PrSiB<sub>3</sub> (Pmmm, #47), non-spin-polarized | DFT-PBE | bulk modulus B<sub>0</sub> 136 GPa
CsAuO2 (Immm) | DD-r²SCANH with spin-orbit coupling | DD-r2SCANH minimum direct gap minus fundamental gap 0.47 eV
Sn3Ge2O10 (P21/c) | DFT (r2SCAN) | calculated density 6.79 g cm⁻³ | decomposition energy (negative if stable) 49 meV atom⁻¹ | cohesive energy 4.86 eV per atom
YSiTe (Pnma) | DFT (r2SCAN) | formation enthalpy -0.93 eV per atom
FeMg<sub>2</sub>Cs<sub>2</sub>Te<sub>4</sub> (Ibam, #72) | DFT-PBE | formation enthalpy -0.77 eV per atom
UNI (P4/nmm, #129) | r²SCAN+rVV10 | formation enthalpy -1.64 eV per atom
CrF<sub>2</sub> (chromium(II) fluoride) (C2/m, #12) | DFT-PBE | net magnetization 1.33 μB per atom
FeK<sub>2</sub>F<sub>5</sub> (Pnma, #62) | r²SCAN+U | calculated density 3.18 g cm⁻³ | decomposition energy (negative if stable) -15 meV atom⁻¹; vs measured: FeK2F5 (orthorhombic, Pn2_1a, Pna21): density = 3.16 g/cm³ (measured density)
Ga<sub>2</sub>La (P6/mmm, #191) | DFT (r2SCAN) | net magnetization 0.00 μB per atom
ZnLaPO (P4/nmm, #129) | DFT-PBE | net magnetization 0.00 μB per atom
AlZnIrTi (F-43m, #216) | r²SCANh | computed VBM–CBM gap 0.83 eV
K2NaFeF6 (Fm-3m) | hybrid DFT (HSE06) | computed minimum vertical gap between the valence and conduction bands 5.36 eV
β-silver cadmium iodide (I-4, #82) | r²SCAN+rVV10 | net magnetization 0.00 μB per atom
TlCa2AsTe4 (Cm) | DFT (r2SCAN) | shear modulus 19.5 GPa | Young's modulus (Y) 48 GPa
MgYCsF<sub>6</sub> (F-43m, #216) | hybrid DFT (HSE06) | formation enthalpy -3.73 eV per atom
CaNiGe (Pnma) | DFT-PBE | cell volume per atom 18.2 Å3/atom
Pd<sub>3</sub>NaSi<sub>2</sub> (Imm2, #44) | DFT (r2SCAN) | net magnetization 0.00 μB per atom
Pt3In2 (P63/mmc) | DFT (r2SCAN) | cell volume per atom 18.9 Å3/atom
AlMnNb (P-62m, #189) | DFT (r2SCAN) | largest local moment 3.36 μB | volume magnetization μ<sub>0M</sub> 0.62 T | unsigned degree of spin polarisation at E<sub>F</sub> 53 % | magnetic energy difference ΔE = E<sub>other</sub> − E<sub>FM</sub> (lowest-energy other order) 44 meV per magnetic atom
Fe<sub>2</sub>MnGeO<sub>6</sub> (R-3, #148) | r²SCAN+U | calculated density 5.39 g cm⁻³ | decomposition energy (negative if stable) 28 meV atom⁻¹
CuLaO<sub>2</sub> (P4/nmm, #129) | hybrid DFT (HSE06) | computed minimum vertical gap between the valence and conduction bands 2.04 eV
Ti<sub>4</sub>Li<sub>3</sub>O<sub>9</sub> (C2/m, #12) | DFT-PBEsol | cell volume per atom 9.7 Å3/atom
T2-Ta<sub>5</sub>SiB<sub>2</sub> | DFT-PBE | calculated density 14.03 g cm⁻³ | decomposition energy (negative if stable) -45 meV atom⁻¹ | cohesive energy 7.89 eV per atom | total density of states (TDOS) at E<sub>F</sub> 0.33 per eV per atom
MnS<sub>3</sub> (R-3, #148) | DFT-PBE | calculated density 3.24 g cm⁻³ | decomposition energy (negative if stable) 250 meV atom⁻¹ | cohesive energy 3.45 eV per atom